First-principles data

At the DFT (PBEsol) level, Se at the Br position in cesium rubidium bromide (Cs3RbBr4) [Im-3m] (1/16 substitution) shows a total magnetic moment per cell of 1 μ_B and a largest atomic spin magnetic moment of 0.471 μ_B.
According to DFT (PBEsol), Zn5MgGe3O12 [P1] (remark: doubtful) has a directional harmonic mean hole mass ⟨1/mh*⟩⁻¹ of 4.041 m_0.